Q: What does r2SCANh give for a Si_{As} center in As1 Br1 S1 in No. 11 (1 in 8) (remark: doubtful)?
A: The computed widest DOS gap near the Fermi level EF is 1.231 eV.
Experimentally, undoped As1 Br1 S1 (phase not stated) has an optical gap of 2.67 eV (absorption edge).

Task: estimate the r2SCAN result for a Se_{S} (q = 0) center (site 2 of 2) in Pb7 S3 Se4 in No. 12 (28-atom cell).
Answer: average nearest-neighbor outward relaxation at the defect site 0.055 Å and displacement d_max of the most displaced host atom 0.064 Å

Q: What does PET-MAD-S 1.6 (machine-learned potential) give for Ca1 Ga2 Pt2 in No. 129?
A: The volume per atom is 18.8 A^3/atom.

Q: What does PBEsol give for ZrCoNiZn in F-43m?
A: The mean density of states in a window of roughly ±0.4 eV centred on EF is 0.737 states/eV per atom.

Q: What does WC give for Mo4 Ta5 V1 (110) in No. 123 (9.0 Å film) (remark: doubtful: it includes the strain energy of another functional's geometry)?
A: The surface energy is 2.96 J/m2.

Q: What does PBEsol+D3(BJ) give for a F_{i} (q = 0) center in F3 Ge3 O4 P1 in No. 1 (33-atom cell) (remark: doubtful)?
A: The computed widest DOS gap near the Fermi level EF is 1.973 eV.

Task: estimate the r2SCAN result for Co1 Fe1 Mn1 Pd1 in No. 99 (remark: doubtful: it relaxed to a cell whose proportions differ from the given one's by over 8%).
Answer: computed energy band gap 0.00 eV

Task: estimate the PBEsol result for Au2 Ba1 Ga2 in No. 139.
Answer: bulk elastic modulus 71 GPa